Computed values

InTe (indium(II) telluride) (R3m) by r2SCAN with spin-orbit coupling => proportion of conduction band edge spin polarization along one axis, r2SCAN meta-GGA 100 %, r2SCAN spin splitting at the conduction band minimum 26 meV, r²SCAN VB-edge uniaxial spin fraction 50 %, VBM spin splitting (r2SCAN) 3 meV, Rashba parameter at the conduction band minimum (r2SCAN) 0.68 eV Å
LiNi<sub>3</sub>O<sub>4</sub> (Cmmm) by r2SCAN+U => heat of formation -1.36 eV atom⁻¹